With a mean-field microkinetic model on r2SCAN+rVV10//rev-vdW-DF2 (worse than guessing on published processes), we obtain for thermal ALD of Ni on Ni(111) using NiCp(NO) followed by O₂ and then H₂ (doses: 10 Pa for 2 s then 100 Pa for 10 s then 100 Pa for 10 s, with 5 s purges) (remark: this model missed its lab check; the model has no sink for the precursor's carbon, so any that stays limits growth; self-limited growth) a net Ni loading per cycle at T = 300 °C of 4.8 atoms/nm² and a net Ni loading per cycle at T = 400 °C of 4.1 atoms/nm².

With a mean-field microkinetic model on RPBE//rev-vdW-DF2 (worse than guessing on published processes), we obtain for NiSi thermal ALD (NiCl₂ pulse, then SiH₄ pulse) on the Ni/Si-terminated (010) face of NiSi, axes b < a < c (doses: 10 Pa for 2 s then 100 Pa for 10 s, with 5 s purges) (remark: this model missed its lab check; growth may be false or begin too cold, as the functionals may put it too far downhill; growth from the precursor alone may be false; some by-products' volatility is assumed; saturation is unsure, as dense layers rebuild the surface; self-limited growth; the amount may depend on the film's assumed reach) a net Ni loading per cycle at T = 100 °C of 15 atoms/nm² and a net Si loading per cycle at T = 100 °C of 15 atoms/nm².

Calculations on thermal ALD of NiSi2 on Si-terminated NiSi2(111) from Ni(CH2CHCH2)Cp, then SiH2I2 (doses: 10 Pa for 2 s then 100 Pa for 10 s, with 5 s purges) with a mean-field microkinetic model on rev-vdW-DF2 (worse than guessing on published processes) (remark: this model missed its lab check; growth from the precursor alone may be false; the model has no sink for the precursor's carbon, so any that stays limits growth; some by-products' volatility is assumed; no growth of NiSi2; that may be false, as this functional puts deposition too far uphill) yield a net Ni loading per cycle at T = 100 °C of 0.00 atoms/nm² and a net Si loading per cycle at T = 100 °C of 0.00 atoms/nm².

With a mean-field microkinetic model on rev-vdW-DF2 (worse than guessing on published processes), we obtain for Ni₂Si growth by thermal ALD from alternating pulses of Ni(CH₂CHCH₂)₂ (first) and SiH₃Cl (second) on a δ-Ni₂Si(100) substrate with Ni termination (cell axes b < a < c) (doses: 10 Pa for 2 s then 100 Pa for 10 s, with 5 s purges) (remark: this model missed its lab check; growth from the precursor alone may be false; the precursor already loosens a ligand as it lands; the model has no sink for the precursor's carbon, so any that stays limits growth; saturation is unsure, as dense layers rebuild the surface; unlimited, CVD-like growth from an endless supply of gas, off the film's composition, with solid C favoured; the amount may depend on the film's assumed reach) a net Ni loading per cycle at T = 300 °C of 580 atoms/nm².